Simulation summary

Within DFT (r2SCAN), an O atom (bonded to 3 Ga; 3.11 Å from the defect) at an O vacancy holding two H (charge +2; as one H on metal and a hydroxyl; the missing O was bonded to 3 Ga; nearest metals Ga at 1.8 Å, Ga at 2.0 Å, Ga at 2.2 Å, Ga at 3.1 Å and Zn at 3.6 Å) in amorphous gallium-zinc oxide (5:1 Ga:Zn) (remark: not checked against measurements; a learned potential made the glass; without the cell's charged background, about 0.2 eV higher per unit of positive charge; with the core hole its sign may differ) is found to have an initial-state O 1s binding-energy shift (relative to its element's mean in the defect-free film) of -0.11 eV and an initial-state O 1s binding-energy shift (relative to the same atom without the defect) of 0.21 eV.

Within DFT (r2SCAN), an O atom (bonded to 1 In, 1 Ga and 1 Zn; 3.23 Å from the defect) at an O vacancy (charge +2; the missing O was bonded to 2 In and 1 Ga; nearest metals Ga at 2.0 Å, In at 2.2 Å, In at 2.5 Å, Ga at 3.3 Å and Zn at 3.6 Å) in amorphous In-Ga-Zn oxide (In:Ga:Zn = 2:1:2) (remark: not checked against measurements; a learned potential made the glass; includes a lasting rearrangement of the glass; without the cell's charged background, about 0.2 eV higher per unit of positive charge; with the core hole its sign may differ) is found to have an initial-state O 1s binding-energy shift (relative to its element's mean in the defect-free film) of -0.03 eV and an initial-state O 1s binding-energy shift (relative to the same atom without the defect) of 0.16 eV.

Within DFT (r2SCAN), an O atom (bonded to 2 Ga and 1 Zn; 3.08 Å from the defect) at an O vacancy (charge +2; the missing O was bonded to 1 In and 2 Ga; nearest metals Ga at 2.6 Å, In at 2.6 Å, Ga at 2.8 Å, Ga at 3.0 Å and Ga at 3.2 Å) in amorphous In-Ga-Zn oxide (In:Ga:Zn = 1:4:1) (remark: not checked against measurements; a learned potential made the glass; without the cell's charged background, about 0.2 eV higher per unit of positive charge; with the core hole its sign may differ) is found to have an initial-state O 1s binding-energy shift (relative to its element's mean in the defect-free film) of 0.58 eV and an initial-state O 1s binding-energy shift (relative to the same atom without the defect) of 0.25 eV.

Within DFT (r2SCAN), an O atom (bonded to 1 Ga and 2 Zn; 2.56 Å from the defect) at interstitial H (charge -1; as a hydroxyl; nearest metals Ga at 2.3 Å, Ga at 2.5 Å, Ga at 2.5 Å, Zn at 3.0 Å and Zn at 3.5 Å) in amorphous Ga-Zn oxide (Ga:Zn = 1:2) (remark: not checked against measurements; a learned potential made the glass; metals trap two of the electrons, and in HSE06 such forms are almost never as stable as charge +1; without the cell's charged background, about 0.2 eV higher per unit of positive charge; with the core hole its sign may differ) is found to have an initial-state O 1s binding-energy shift (relative to its element's mean in the defect-free film) of -0.77 eV and an initial-state O 1s binding-energy shift (relative to the same atom without the defect) of -0.53 eV.

Within DFT (r2SCAN), an O atom (bonded to 2 In and 1 Ga; 3.88 Å from the defect) at interstitial H (charge -1; as a hydroxyl; nearest metals Ga at 2.5 Å, Ga at 2.5 Å, Ga at 2.5 Å, Ga at 2.6 Å and In at 2.8 Å) in amorphous In-Ga oxide (In:Ga = 1:2) (remark: not checked against measurements; a learned potential made the glass; metals trap two of the electrons, and in HSE06 such forms are almost never as stable as charge +1; includes a lasting rearrangement of the glass; without the cell's charged background, about 0.2 eV higher per unit of positive charge; with the core hole its sign may differ) is found to have an initial-state O 1s binding-energy shift (relative to its element's mean in the defect-free film) of 0.10 eV and an initial-state O 1s binding-energy shift (relative to the same atom without the defect) of -0.17 eV.

Within DFT (r2SCAN), an O atom (bonded to 1 Ga and 3 Zn; 2.42 Å from the defect) at interstitial H (charge -1; as H on metal; nearest metals Zn at 1.7 Å, Ga at 1.8 Å, Zn at 2.6 Å, Ga at 2.7 Å and Zn at 2.7 Å) in amorphous gallium-zinc oxide (1:1 Ga:Zn) (remark: not checked against measurements; a learned potential made the glass; usually not the lowest form at this charge; without the cell's charged background, about 0.2 eV higher per unit of positive charge; with the core hole its sign may differ) is found to have an initial-state O 1s binding-energy shift (relative to its element's mean in the defect-free film) of 0.22 eV and an initial-state O 1s binding-energy shift (relative to the same atom without the defect) of -0.39 eV.

Within DFT (r2SCAN), an O atom (bonded to 2 In and 2 Zn; 3.22 Å from the defect) at an O vacancy (charge +2; the missing O was bonded to 3 In and 1 Zn; nearest metals In at 2.3 Å, In at 2.3 Å, In at 2.4 Å, Zn at 2.8 Å and Zn at 3.3 Å) in amorphous 2:1:3 indium-gallium-zinc oxide (remark: not checked against measurements; a learned potential made the glass; without the cell's charged background, about 0.2 eV higher per unit of positive charge; with the core hole its sign may differ) is found to have an initial-state O 1s binding-energy shift (relative to its element's mean in the defect-free film) of 0.50 eV and an initial-state O 1s binding-energy shift (relative to the same atom without the defect) of 0.31 eV.

Within DFT (r2SCAN), an O atom (bonded to 3 In and 1 Zn; 3.10 Å from the defect) at interstitial H (charge -1; as a hydroxyl; nearest metals Zn at 2.6 Å, In at 2.6 Å, In at 2.7 Å, In at 2.8 Å and In at 2.8 Å) in amorphous indium-zinc oxide (5:1 In:Zn) (remark: not checked against measurements; a learned potential made the glass; it may ionize in a larger cell; metals trap two of the electrons, and in HSE06 such forms are almost never as stable as charge +1; includes a lasting rearrangement of the glass; without the cell's charged background, about 0.2 eV higher per unit of positive charge; with the core hole its sign may differ) is found to have an initial-state O 1s binding-energy shift (relative to its element's mean in the defect-free film) of 0.30 eV and an initial-state O 1s binding-energy shift (relative to the same atom without the defect) of -0.04 eV.

Within DFT (r2SCAN), an O atom (bonded to 2 Ga and 1 Zn; 3.63 Å from the defect) at an O vacancy holding one H (charge -1; as H on metal; the missing O was bonded to 2 Ga and 1 Zn; nearest metals Ga at 1.5 Å, Ga at 1.6 Å, Zn at 2.0 Å, Ga at 3.5 Å and Zn at 3.5 Å) in amorphous 1:3:2 indium-gallium-zinc oxide (remark: not checked against measurements; a learned potential made the glass; metals trap two of the electrons, and in HSE06 such forms are almost never as stable as charge +1; without the cell's charged background, about 0.2 eV higher per unit of positive charge; with the core hole its sign may differ) is found to have an initial-state O 1s binding-energy shift (relative to its element's mean in the defect-free film) of -0.08 eV and an initial-state O 1s binding-energy shift (relative to the same atom without the defect) of -0.03 eV.

Within DFT (r2SCAN), an O atom (bonded to 4 In; 2.84 Å from the defect) at an O vacancy (charge +2; the missing O was bonded to 3 In; nearest metals In at 1.9 Å, In at 2.2 Å, In at 2.5 Å, In at 3.0 Å and In at 3.2 Å) in amorphous In-Zn oxide (In:Zn = 2:1) (remark: not checked against measurements; a learned potential made the glass; without the cell's charged background, about 0.2 eV higher per unit of positive charge; with the core hole its sign may differ) is found to have an initial-state O 1s binding-energy shift (relative to its element's mean in the defect-free film) of 0.27 eV and an initial-state O 1s binding-energy shift (relative to the same atom without the defect) of 0.13 eV.

An O atom (bonded to 1 In, 2 Ga and 1 Zn; to 1 In, 1 Ga and 1 Zn without the defect; 3.36 Å from the defect) at an O vacancy with one H 3.1 Å away (charge -1; as H on metal; the missing O was bonded to 1 In, 2 Ga and 1 Zn; the metals nearest to the vacant site are Zn at 1.6 Å, In at 2.0 Å, Ga at 2.3 Å, In at 3.2 Å and Ga at 3.4 Å) in a-InGaZnO4 at a low density of 5.24 g/cm³ was studied in DFT (r2SCAN) (remark: not checked against measurements; a learned potential made the glass; it may ionize in a larger cell; metals trap two of the electrons, and in HSE06 such forms are almost never as stable as charge +1; without the cell's charged background, about 0.2 eV higher per unit of positive charge; with the core hole its sign may differ), where its initial-state O 1s binding-energy shift (relative to its element's mean in the defect-free film) equals -0.07 eV and its initial-state O 1s binding-energy shift (relative to the same atom without the defect) equals 0.61 eV.

An O atom (bonded to 3 Ga; 3.65 Å from the defect) at an O vacancy holding one H (charge -1; as H on metal; the missing O was bonded to 3 Ga; nearest metals Ga at 1.8 Å, Ga at 1.8 Å, Ga at 2.0 Å, Ga at 3.3 Å and Ga at 3.6 Å) in amorphous In-Ga oxide (In:Ga = 1:5) was studied in DFT (r2SCAN) (remark: not checked against measurements; a learned potential made the glass; metals trap two of the electrons, and in HSE06 such forms are almost never as stable as charge +1; without the cell's charged background, about 0.2 eV higher per unit of positive charge; with the core hole its sign may differ), where its initial-state O 1s binding-energy shift (relative to its element's mean in the defect-free film) equals 0.24 eV and its initial-state O 1s binding-energy shift (relative to the same atom without the defect) equals 0.06 eV.

An O atom (bonded to 3 In and 1 Ga; 3.54 Å from the defect) at interstitial H (charge +1; as a hydroxyl; nearest metals In at 2.4 Å, In at 2.6 Å, In at 2.6 Å, In at 2.8 Å and In at 2.9 Å) in amorphous indium-gallium oxide (3:1 In:Ga) was studied in DFT (r2SCAN) (remark: not checked against measurements; a learned potential made the glass; without the cell's charged background, about 0.2 eV higher per unit of positive charge; with the core hole its sign may differ), where its initial-state O 1s binding-energy shift (relative to its element's mean in the defect-free film) equals 0.93 eV and its initial-state O 1s binding-energy shift (relative to the same atom without the defect) equals 0.33 eV.